bare W(110), (cyclopentadienyl)tris(dimethylamido)hafnium adsorbed on a full inhibitor layer of butyl(dimethylamino)dimethylsilane (bound by SiMe2(nBu)(NMe2) → SiC8H20N* + ½ H2; 2.0 per nm²), less one molecule per cell,, 1.48 nm² cell by transition-state theory on optB88-vdW//r²SCAN+rVV10 (remark: not checked against measurements; it binds more strongly between the inhibitors; rates may be too high at low temperature; with estimated vibrations) → Arrhenius activation energy of molecular desorption (250 °C) 1.06 eV, log10 of the rate constant of molecular desorption in s⁻¹ (150 °C) 6.4, log10 of the rate constant of molecular desorption in s⁻¹ (250 °C) 8.9, log10 of the rate constant of molecular desorption in s⁻¹ (350 °C) 10.5
the gas-phase reaction SiHCl3 + NH3 → SiCl3(NH2) + H2 by transition-state theory on ωB97M-V//PBE0-D3(BJ) (remark: not checked against measurements; the barrier from the reactants' complex may be much higher) → log10 of the rate per molecule in s⁻¹ under 100 Pa of the co-reactant (200 °C) -14.6, log10 of the rate per molecule in s⁻¹ under 100 Pa of the co-reactant (300 °C) -11.6, log10 of the rate per molecule in s⁻¹ under 100 Pa of the co-reactant (400 °C) -9.4
rhombohedral ZrBr2 in #148 by rev-vdW-DF2 (remark: has imaginary modes; open d shells are described poorly without a U) → shortest Br-Zr distance 2.668 Å, shortest Zr-Zr distance 3.175 Å
trigonal SiO2 in #152, alpha-quartz, compressed in the [10-10] direction with the remaining stresses relaxed to zero by GGA-PBEsol → true compressive stress (at 12% compressive strain) 10.6 GPa, true compressive stress (at 14% compressive strain) 13.0 GPa, true compressive stress (at 16% compressive strain) 15.7 GPa, true compressive stress (at 18% compressive strain) 18.6 GPa, true compressive stress (at 20% compressive strain) 21.5 GPa, true compressive stress (at 22% compressive strain) 23.6 GPa
clean Si(001) (2×1) with two atomic layers of Ge on top, reaction Si2H6(g) → Si2H5* + H* (dissociative adsorption) at the two atoms of one dimer (bare Ge and bare Ge), 2.36 nm² simulation cell by transition-state theory on rev-vdW-DF2//r²SCAN+rVV10 (remark: r2SCAN+rVV10 missed its lab check on barriers) → log10 of the rate constant of crossing the barrier in s⁻¹ (from the adsorbed state, 800 °C) 9.2, log10 of the rate constant of crossing the barrier in s⁻¹ (from the adsorbed state, 1000 °C) 9.6
SiN:H (amorphous, H content 20 at.%, model Si44N62H26), reaction Si-N + H2O → Si-OH + H-N of one molecule with one Si-N bond, one 1.74 Å bond, chosen for its low-lying saddle point, between the attacked Si (bonded to 4 N) and the leaving N (bonded to 1 H and 2 Si, at 115° and 124° to the bond) by rev-vdW-DF2 on r²SCAN+rVV10 geometries (remark: not checked against measurements; the glass is a bond-switching model) → energy of the molecule beside the bond before it reacts (relative to the free gas and the empty glass) 0.20 eV
Rh(PF3) adsorbed on Rh(211) by RPBE//rev-vdW-DF2 (remark: the same calculation in rev-vdW-DF2 missed its lab check; some starts fell apart, so it may be short-lived) → formation energy (against Rh(s), HF(g), PH3(g) and H2(g)) -1.95 eV
HfCp2Me2 adsorbed on bare α-MoO3(010), adsorbed as the whole molecule, 0.77 per square nanometre by r²SCAN+rVV10 (remark: partly dissociated, with a bond stretched by over 18%; the gap nearly closes, so it's sensitive to the cell and method; at best metastable, as a reacted form is lower in r2SCAN+rVV10) → net Bader charge on the adsorbate 1.43 e, vacuum level shift on adsorption -1.76 eV, magnitude of the adsorbate's Hirshfeld spin moment 0.01 μB
loss of one H atom from adsorbed CH3NH2 to the Mo(321) surface, leaving CH2NH2* and H* by rev-vdW-DF2 → C-H distance in the transition state (breaking bond) 1.50 Å, magnitude of the transition state's imaginary frequency (rigid slab) 1061 cm-1, net Bader charge on the adsorbate in the transition state -0.28 e, zero-point correction to the forward barrier -0.18 eV
gaseous InMe2(NSi2H6), name: (disilylamido)dimethylindium by ωB97X-D3(BJ) → zero-point energy 3.500 eV
OH-terminated amorphous HfO2 (6.7 OH nm⁻²), reaction MoCl5 → MoCl4* + Cl* at a full inhibitor layer of aniline (bound by aniline + OH* → C6H6N* + H2O; 4.2 per nm²), less one molecule per cell,, 1.19 nm² periodic slab model by HSE06-D3(BJ)//r²SCAN+rVV10 (remark: not checked against measurements; from a constrained structure, not a true saddle; one patch of a glass that a learned potential made) → transition-state energy (relative to the separated reactants) -1.56 eV, activation barrier (from the adsorbed state) 0.42 eV, shift of the transition-state energy by the inhibitor (inhibited less uninhibited surface, each at its best site) 1.33 eV
bare Ru(0001), reaction Ru(EtCp)(dmpd) → C14H19Ru* + H* (by C-H scission; Ru(EtCp)(dmpd) = (2,4-dimethylpentadienyl)(ethylcyclopentadienyl)ruthenium) at a full inhibitor layer of 3-hexyne (bound by hexyne → C6H9* + ½ H2; 3.2 per nm²), 1.57 nm² cell by optB88-vdW//r²SCAN+rVV10 (remark: not checked against measurements) → transition-state energy (relative to the separated reactants) 1.61 eV, activation barrier (from the adsorbed state) 2.49 eV, shift of the transition-state energy by the inhibitor (inhibited less uninhibited surface, each at its best site) 2.66 eV
atomic F adsorbed on Si-terminated hexagonal MoSi2(10-11) by detailed balance with unit sticking on optB88-vdW//rev-vdW-DF2 (remark: the same calculation in rev-vdW-DF2 missed its lab check on binding energies) → log10 of the desorption rate constant in s⁻¹ (200 °C) -39.3, log10 of the desorption rate constant in s⁻¹ (300 °C) -29.9, log10 of the desorption rate constant in s⁻¹ (400 °C) -23.3
an isolated pair of neutral Si and Ga atoms, lowest electronic state found, positive if the Ga end is positive by scalar-relativistic r²SCAN → dipole moment (1.8 Å apart) 1.14 D, dipole moment (2 Å apart) 0.55 D, dipole moment (2.2 Å apart) 0.80 D
gamma-NiZrH3, r²SCAN geometry, a < c < b setting by r²SCAN with spin–orbit coupling → ballistic conductance per area (across the (111) plane) 0.567 ×10¹⁵ S/m²
single gas-phase pair of neutral N and Xe atoms, lowest-energy state found, zero impact parameter, as a function of c.m. collision energy by scalar-relativistic ωB97M-V (remark: not checked against measurements) → distance of closest approach (at 1000 eV) 0.4602 Å, distance of closest approach (at 3000 eV) 0.294 Å
bare Cu(100), reaction Hf(NEtMe)4 → Hf(NEtMe)3* + NEtMe* (Hf(NEtMe)4 = tetrakis(ethylmethylamido)hafnium), 1.01 nm² cell, gas at 10 Pa by transition-state theory on r²SCAN+rVV10 (remark: this method missed its lab check on sticking probabilities; crowded by its periodic images) → Arrhenius activation energy of the reaction from the adsorbed state (250 °C) 0.43 eV, log10 of the prefactor of the reaction from the adsorbed state in s⁻¹ (250 °C) 12.4, log10 of the rate constant of the reaction from the adsorbed state in s⁻¹ (250 °C) 8.3, log10 of the reverse rate constant in s⁻¹ (250 °C) 4.4, log10 of the forward rate per site in s⁻¹, ignoring the reverse reaction (250 °C) 4.1
surface reaction NH(ads) → H(ads) + N(ads) on Al-terminated Al3Ti(110) by rev-vdW-DF2 (remark: not checked against measurements) → reaction energy (each species adsorbed separately) 0.41 eV
Si–Cl bond cleavage in SiH3-Cl by HF in aqueous solution, associative pathway, 3 additional explicit waters, etchant concentration 1 mol/L by ωB97M-V/C-PCM//B3LYP-D4 (remark: this method missed its lab check; no saddle was found, so a constrained structure stands in for it) → Gibbs energy of the second transition state relative to the separated reactants (Si-Cl breaks, 25 °C) 32.4 kJ/mol
CH3C* on Si-terminated Mo5Si3(110) by rev-vdW-DF2 → shortest bond from adsorbate C to surface Si 2.00 Å, shortest bond from adsorbate C to surface Mo 2.09 Å, C-C bond length within the adsorbate 1.51 Å, C-H bond length within the adsorbate 1.10 Å
gas-phase dissociative electron attachment e⁻ + RuCpEt(CO)2 → RuCp(CO)2⁻ + C2H5 by ωB97M-V//ωB97X-D3(BJ) (remark: not checked against measurements) → thermochemical threshold energy at 0 K 0.48 eV
the reaction AlH(CH3)2Cl* → AlH(CH3)2* + Cl* on Al/Sc-terminated Al3Sc(111) by harmonic transition-state theory on optB88-vdW//rev-vdW-DF2 (remark: the same calculation in rev-vdW-DF2 missed its lab check on barriers; no saddle, as the path falls straight to the products) → log10 of the forward rate constant in s⁻¹ (200 °C) 9.7, log10 of the forward rate constant in s⁻¹ (300 °C) 10.1, log10 of the forward rate constant in s⁻¹ (400 °C) 10.3, log10 of the backward rate constant in s⁻¹ (300 °C, per site at unit coverages) 9.8
bulk solid Mo2Cl10, crystal of discrete molecules packed in Pnma, primitive cell of 4 f.u. by rev-vdW-DF2 (remark: the crystal's vibrations may need more k-points; the crystal's electronic state is unsure) → lowest optical phonon wavenumber at Γ 23 cm-1
metathesis reaction Rh(CH2CHCH2)3 + Al(CH3)2Cl → Rh(CH2CHCH2)2Cl + Al(CH2CHCH2)(CH3)2 in the gas phase by transition-state theory with Eckart tunneling on PW6B95-D3(BJ)//ωB97X-D3(BJ) (remark: not checked against measurements; in ωB97M-V at 300 °C it's limited by the products' separation, so only an upper bound) → log10 of the rate constant in cm³ molecule⁻¹ s⁻¹ (100 °C, high-pressure limit) -23.4, log10 of the rate constant in cm³ molecule⁻¹ s⁻¹ (200 °C, high-pressure limit) -20.2, log10 of the rate constant in cm³ molecule⁻¹ s⁻¹ (300 °C, high-pressure limit) -18.2, log10 of the rate constant in cm³ molecule⁻¹ s⁻¹ (400 °C, high-pressure limit) -17.3
amorphous indium gallium oxide with an atomic In:Ga ratio of 2:1, O atom (bonded to 3 In and 1 Ga at 1.94 to 2.24 Å), quenched sample no. 2, free of defects by r²SCAN (remark: such values missed their lab check; a learned potential made the glass) → quadrupole coupling C_Q of ¹⁷O 2.41 MHz, field-gradient asymmetry η 0.57
coincidence interface of Pnma NiSi(010) with two sheets of graphene, 4 surface cells on 21 of graphene, rotated 12.6°, with graphene strained by 2.4% and 1% by RPBE+D4 (remark: the same calculation in r2SCAN missed its lab check; an idealized interface; a lower structure may exist) → work of adhesion 0.42 J/m², work of separation (each face keeping its interfacial atoms) 0.44 J/m²
loss of Cl⁻ from SiH2Cl on gas-phase electron attachment to leave neutral SiH2 by B2GP-PLYP-D3(BJ)//ωB97X-D3(BJ) (remark: not checked against measurements) → thermochemical threshold energy at 0 K 0.21 eV
orthorhombic PtZrGe in #62, r²SCAN meta-GGA geometry, axes labelled c, a, b from longest to shortest by r²SCAN (remark: its Fermi surface is small, so slight doping could change this greatly) → ballistic conductance per area (across the (001) plane) 0.0393 ×10¹⁵ S/m², ballistic conductance per area (across the (100) plane) 0.0356 ×10¹⁵ S/m², ballistic conductance per area (across the (010) plane) 0.0511 ×10¹⁵ S/m², ballistic conductance per area (across the (110) plane) 0.0485 ×10¹⁵ S/m², ballistic conductance per area (across the (101) plane) 0.0385 ×10¹⁵ S/m², ballistic conductance per area (across the (011) plane) 0.0489 ×10¹⁵ S/m²
LuIr3B2 in P6/mmm by HSE (remark: not checked against measurements; the lattice has imaginary phonons at 295 K in one or more functionals) → ballistic conductance per area (across the (0001) plane) 0.509 ×10¹⁵ S/m², ballistic conductance per area (across the (10-10) plane) 0.316 ×10¹⁵ S/m², ballistic conductance per area (across the (11-20) plane) 0.317 ×10¹⁵ S/m², ballistic conductance per area (across the (10-11) plane) 0.473 ×10¹⁵ S/m², ballistic conductance per area (mean over all planes) 0.397 ×10¹⁵ S/m²
4H-SiC in P63mc, P on Si's site next to interstitial N, 4H polytype, charge +1, spin 1/2, on the quasi-cubic site of Si, about C1 symmetry, nucleus: N with 1 C at 1.36 Å and 2 Si at 1.70 to 1.72 Å, part of the defect, 1.36 Å from the atom with the most spin by PBEsol on HSE06 geometries → isotropic ¹⁴N hyperfine coupling a -2.34 MHz, axial ¹⁴N hyperfine coupling b (A∥ = a + 2b) 4.85 MHz, quadrupole coupling eQVzz/h of ¹⁴N -3.24 MHz, net spin on the atom (in its Voronoi cell) 0.082 electrons
hydroxylated monoclinic ZrO2(-111), with 4.5 bridging OH per nm², after replacing 3.0 OH per nm² by Br, 1.33 nm² cell by RPBE//r²SCAN+rVV10 → shift of the vacuum level from the unmodified surface (against the potential deep in the slab) 1.23 eV
gas-phase dissociative ionization e⁻ + LuMe2 → LuMe⁺ + CH3 + 2 e⁻ by B2GP-PLYP-D3(BJ)//ωB97X-D3(BJ) (remark: not checked against measurements) → thermochemical threshold energy at 0 K 8.43 eV